DFT results

| crystal | symmetry | method | result |
|---|---|---|---|
| hexagonal tungsten phosphide | P6̄m2 | r2SCAN | ΔEf -0.4 eV/atom |
| monoclinic NaAg₂MgZnGa₃S₈ | P2 | r2SCAN | modulus of elasticity in shear 20 GPa; Young's modulus 54 GPa |